RbCdSb in No. 187 by HSEsol -> theoretical E$_g$^dir 0.73 eV, calculated density 4.83 g/cc, energy above the lowest-energy combination of other phases 26 meV per atom
Mn$_2$Ni$_2$GeAs in No. 115 by r²SCAN -> maximum atomic magnetic moment μ$_{max}$ 3.63 μB, saturation magnetisation μ_0M_s 0.97 T, magnitude of the spin polarisation P at the Fermi energy 44 %, energy by which FM order is favored over the best competing order 170 meV per magnetic atom
SiCH6 in R3 by r2SCAN+D4 -> volume per atom 11.2 Å³ per atom
RbKLi$_2$O$_2$ in No. 129 by r²SCAN -> volume per atom 14.3 Å³ per atom
Sr$_2$ThO$_4$ in No. 55 by r²SCAN -> theoretical bandgap 3.94 eV
NiTcF$_6$ in No. 148 by r2SCAN+U -> volume per atom 12.4 Å³ per atom
Zr$_4$Cu$_3$ in No. 166 by r²SCAN -> net magnetic moment μ 0.30 Bohr magnetons per atom
Hf$_9$Re$_4$B in No. 194 by r²SCAN -> net magnetic moment μ 0.00 Bohr magnetons per atom
VWO$_5$ in No. 129 by GGA-PBE -> maximum atomic magnetic moment μ$_{max}$ 0.56 μB, saturation magnetisation μ_0M_s 0.00 T, energy by which FM order is favored over the best competing order -50 meV per magnetic atom
LiFeF$_4$ in No. 148 by r²SCAN -> calculated density 3.54 g/cc, energy above the lowest-energy combination of other phases 43 meV per atom, cohesive energy 4.39 eV/atom
InAlSnCl6 in Pna21 by r²SCAN -> formation energy per atom -1.39 eV/atom
NaCaC$_2$N in No. 8 by r2SCAN, quasi-harmonic to first order -> α$_V$/3 at 300 K (r2SCAN) 15.0 ×10⁻⁶ K⁻¹, linear thermal expansivity α averaged from 300 K to 1000 K using the r2SCAN meta-GGA 16.5 ×10⁻⁶ K⁻¹, thermodynamic Gruneisen parameter γ$_{th}$ at T = 300 K from the r2SCAN meta-GGA 1.35